Simulation summary

Calculations on ordered FeGe0.25Si0.75 (R3) (biaxial ε∥ = +2%, (0001) plane) with PBEsol yield a lattice parameter along the a axis of 6.425 Å, a lattice parameter c of 7.689 Å, a mass density of 6.891 g cm⁻³, an average nearest-neighbor distance of 2.302 Å, a minimum first-shell distance around Fe of 2.302 Å and a maximum first-shell bond length around iron of 2.801 Å.
Calculations on RbZn2AsSe (I-4m2) with PET-OMAD-S+D3(BJ) (machine-learned potential) yield a minimum optical phonon frequency ω_min at the Γ point (imaginary modes negative) of -32.17 cm⁻¹.
With GW (G0W0@PBE), we obtain for Janus SnSSe (P3m1) (-1.6% biaxial strain in the (0001) plane) a computed lowest direct bandgap of 1.994 eV.
Calculations on CuPt-ordered Ga0.5Al0.5As (R3m) (+3.6% [0001] uniaxial strain, lateral dimensions fixed) with PBEsol yield a computed lowest direct bandgap of 0.560 eV.
With PBEsol, we obtain for Ta3AlC2 (P63/mmc) (-2.25% biaxial strain in the (0001) plane) a computed band gap of 0.0 eV.
Calculations on double perovskite Cs2NaBiI6 with r²SCAN yield a lattice parameter along the a axis of 12.36 Å, a mass density of 4.430 g cm⁻³, an average nearest-neighbor distance of 3.331 Å, a minimum first-shell distance around Bi of 3.064 Å and a maximum first-shell bond length around bismuth of 3.064 Å.
With PET-OMat-S (machine-learned potential), we obtain for Mn3Zn2Tl (P4/mmm) a K0 of 63 GPa.
Calculations on the Ni-Cu compound NiCu3 (R-3m) with LDA (remark: doubtful) yield an average Fermi velocity of 5.510 10⁵ m/s.
With SevenNet-l3i5 (machine-learned potential), we obtain for the zirconium tungsten molybdenum nitride ZrWMo2N4 (P-3m1) (biaxial ε∥ = -1%, (11-20) plane) a V/N of 11 Å^3/atom.
Calculations on ordered W0.75Mo0.25Fe2 (P3m1) (biaxial ε∥ = -1%, (10-10) plane) with SevenNet-0 (machine-learned potential) yield an energy relative to the unstrained structure of 3.070 meV per atom and an average of the two in-plane principal stresses (tension taken as positive) of -4.139 GPa.
Calculations on the ruthenium tungsten oxide RuWO5 (Amm2) (biaxial ε∥ = +2.25%, (010) plane) with r²SCAN yield a lattice parameter along the a axis of 3.825 Å, a unit-cell edge length b of 3.873 Å, a lattice parameter c of 12.64 Å, a mass density of 6.474 g cm⁻³, an average nearest-neighbor distance of 1.899 Å and a minimum first-shell distance around Ru of 1.912 Å.
Calculations on the Ti-Cu-Al compound Ti2CuAl (Cmmm) with PET-OMat-S (machine-learned potential) yield a V/N of 15 Å^3/atom.
With revPBE, we obtain for B2 CoAl (P = 20 GPa) (remark: without LO-TO splitting) a highest optical phonon frequency at Γ of 394 cm⁻¹.
Calculations on CaMnSb2 (I4/mmm) (at 8 GPa) with r2SCAN+rVV10 yield a net spin moment of 0.0 μ_B/atom.
With SevenNet-0 (machine-learned potential), we obtain for Pb2HfTiO6 (Pmm2) a minimum optical phonon frequency ω_min at the Γ point (imaginary modes negative) of -40.71 cm⁻¹.
With LDA, we obtain for Na2Zn2CTe (Pmm2) (remark: doubtful: it includes the strain energy of another functional's geometry) an E_f of 0.1 eV atom⁻¹.
Calculations on the potassium gallium selenide KGaSe2 (I-42d) (biaxial ε∥ = +1.6%, (001) plane) with PET-MAD-S 1.6 (machine-learned potential) yield a V/N of 29 Å^3/atom.
Calculations on ordered Hf0.25Ti0.75O2 (Cm) ((100) plane strained biaxially by -1.5%, remaining dimensions unchanged) with GFN1-xTB (tight binding) (remark: doubtful) yield a hole effective mass (harmonic mean over directions) of 3.538 m_e.
Calculations on the iron nickel oxide Fe3NiO (Pm-3m) (at the lattice parameters of Fe3NiN) with LDA yield a net spin moment of 1.3 μ_B/atom.
Calculations on the Mg-Tl-Pb compound Mg10TlPb (C2) with LDA (remark: doubtful: it includes the strain energy of another functional's geometry) yield an E_f of 0.0 eV atom⁻¹.
Calculations on a free-standing 2D crystal of ordered WSe1.5S0.5 (in-plane strain: -2%, biaxial) with PBE (remark: without LO-TO splitting) yield a highest optical phonon frequency at Γ of 390 cm⁻¹.
Calculations on ordered Ga0.75Al0.25N (Pm) (biaxial ε∥ = -2%, (001) plane) with GFN1-xTB (tight binding) yield an energy relative to the unstrained structure of 6.528 meV per atom and an average of the two in-plane principal stresses (tension taken as positive) of -4.184 GPa.
With PBE, we obtain for ordered Cs0.5Na0.5TaO3 (P4/mmm) a one-third of the trace of the high-frequency dielectric tensor of 5.806, an isotropically averaged refractive index n(λ → ∞) of 2.410 and a birefringence (ne − no) of 0.006.
Calculations on the cobalt nickel oxide CoNiO2 (P2/m) ((100) plane strained biaxially by +2.4%, remaining dimensions unchanged) with AM05 yield a largest local magnetic moment (spin contribution) of 2.423 μB.